According to DFT-PBEsol, a substitutional H atom in diamond-cubic Ge in Fd3̄m (q = -3, H displaced from the lattice site on relaxation, similar to a vacancy–interstitial complex) (remark: rough, as its electronic state depends on the k-points) has a distance r(H–Ge) to the nearest Ge (counting atoms neighbouring H or its initial position) of 1.58 Å and a length of each of the 2nd through 4th shortest H–Ge contacts, counting neighbors of H and of its unrelaxed position of 2.52 Å.